With DFT (LDA), we obtain for a (110) film of Ni2ZnGa (about 8 Å thick, with In for the outermost Ga) a work function of 4.5 eV.